First-principles data

- Gd₂Ir₃Rh₃C₂ (R3̄m), (1+1) SL: DFT (r2SCAN) DOS within ~0.4 eV of EF 0.385 states/eV per atom, spin polarization near EF 1.08 %, highest spin moment of any atom 6.790 Bohr magnetons